First-principles data

Formula & Space group & Case & Functional & Result & experimental value \\
\hline
TaTi2S2Se4 & P3m1 & - & r2SCAN+D3(BJ) & enthalpy of formation -1.18 eV/atom & - \\
GdAu$_{2}$Mg & No. 225 & on the lattice of GdAu2Li & DFT-PBEsol & net magnetization 1.79 μB/atom & - \\
Mg$_{2}$ZnO$_{3}$ & No. 164 & - & DFT-HSE06 & theoretical lowest direct bandgap 5.068 eV & - \\
Sc$_{3}$O & No. 182 & +0.5% biaxial strain in the (0001) plane & DFT-PBEsol & electronic DOS in a window of about ±0.2 eV centered on the Fermi energy 1.408 states/eV per atom; total energy per atom referenced to zero strain 0.347 meV/atom; direction-averaged in-plane stress σ$_{ip}$ (positive for tension) 0.949 GPa & - \\
TaNbWMo & No. 216 & +2.25% uniaxial strain along [001], other dimensions held & DFT-r2SCAN & mean nearest-neighbour (NN) spacing 2.812 angstrom; shortest Ta–neighbor distance in the first coordination shell 2.812 angstrom; longest Ta bond length in the first coordination shell 2.812 angstrom & - \\
Lu$_{2}$CN$_{2}$O$_{2}$ & No. 194 & - & DFT-PBEsol & static relative permittivity 11.6 & - \\
Ti3Ru2Ga3 & P-62m & - & optPBE-vdW & enthalpy of formation -0.47 eV/atom & - \\
CrMoAs$_{2}$ & No. 26 & - & DFT (LDA) & electronic DOS in a window of about ±0.2 eV centered on the Fermi energy 0.887 states/eV per atom & - \\
Zr6FeBi2 & P-62m & - & DFT-r2SCAN & volume per atom 22.1 Å³/atom & - \\
AgBr$_6$K$_2$Mn & C2/m & ferromagnetically ordered & DFT-r2SCAN & largest single-site spin moment (m$_{max}$) 4.130 μ_B & - \\
scheelite SrWO4 & I41/a & +4.5% shear strain between [001] and [100] & G0W0+BSE & ground-state direct-exciton binding energy 1.799 eV; lowest dipole-allowed exciton energy 5.648 eV; index of refraction at 589 nm (excitons included) 1.874 & unstrained SrWO4 (I41/a): refractive index 1.8719 (at 589 nm, along c) \\
C$_{10}$H$_{8}$As$_{3}$O$_{6}$V & No. 5 & - & DFT-PBEsol & theoretical bandgap 1.66 eV & - \\